Crystal; Symmetry; Case; Functional; Result
RuPt3; P4/nmm, #129; under an applied pressure of 10 GPa; r2SCAN meta-GGA; volume per atom 14.4 Å³ per atom
Pt2CuSi; Fmmm, #69; -; r2SCAN meta-GGA; enthalpy of formation -0.43 eV/atom